Computed values

Q: What does HSE06 on r2SCAN+rVV10 geometries give for a free-standing (100) film of 6 cation layers cut from polar orthorhombic (Pca21) Hf0.5Zr0.5O2 (polar axis c, Hf and Zr in alternate planes, 2×1 cell, bare) (remark: this method missed its lab check; the k-mesh can miss a band edge)?
A: The ionisation energy from the bulk band edge (polarisation's positive face) is 8.53 eV and the depth of the bulk valence band maximum below the vacuum level of the negative polar face is 9.30 eV.